Calculated properties

| formula | system | theory | remark | result |
|---|---|---|---|---|
| the aqueous cleavage of the Si-N bond of Si(OPO(OH)2)(OH)2-NHSiH3 (a cluster model of nitride in phosphoric acid) by HF with H3O⁺ | 3 further explicit waters, etchant at 1 mol/L, its parts already together, associative path | LC-ωPBE-D3(BJ)/SMD//B3LYP-D4 | this method missed its lab check; the change with temperature is unreliable; ωB97M-V's Si-N barriers are far below those from measured etch rates | per-bond log10 TST rate (rate in s⁻¹) for 1 M preassociated etchant at T = 80 °C 9.7 |
| aqueous cleavage of the In-O bond of In(OH)2(H2O)-OSn(OH)3 (a cluster model of an oxide of In, Ga, Zn or Sn, such as IGZO or ITO) by OH⁻ | hydrolysis in 1 M etchant with 3 extra explicit solvent waters | r2SCAN-D4/SMD//B3LYP-D4 | this method missed its lab check; the change with temperature is unreliable; the metal has fewer neighbors than in many solids, so may react far more easily than its film; the metal may hold too few waters; ωB97M-V's barriers on metals are below measured ones; forms with a further bridge, which can be much lower, were left out | log10 of the Eyring rate constant per bond (s⁻¹) at 80 °C and 1 M etchant 6.7 |
| aqueous cleavage of the Si-O bond of Si(OPO(OH)2)(OSiH3)2-OSiH3 (a cluster model of SiO2) by F⁻ | associative pathway, 3 additional explicit waters, etchant concentration 1 mol/L | PBE0-D3(BJ)/SMD//B3LYP-D4 | this method missed its lab check; the change with temperature is unreliable | log10 of the Eyring rate constant per bond (s⁻¹) at 80 °C and 1 M etchant 8.2 |
| the aqueous cleavage of the Ge-Si bond of Ge(SiH3)(OH)2-SiH3 (a cluster model of SiGe) by F⁻ | 3 further explicit waters, etchant at 1 mol/L, associative path | r2SCAN-D4/SMD//B3LYP-D4 | this method missed its lab check; the change with temperature is unreliable; ωB97M-V's barriers for Ge and SiGe are far above those from measured etch rates | log10 of the Eyring rate constant per bond (s⁻¹) at 80 °C and 1 M etchant -6.3 |